BaTeF6 (Fdd2) by DFT (r2SCAN) -> largest Ba–ligand distance in the first coordination shell 3.119 angstrom
Ti4Si3Ge (Fmmm) by DFT-PBEsol -> formation enthalpy -0.59 eV/atom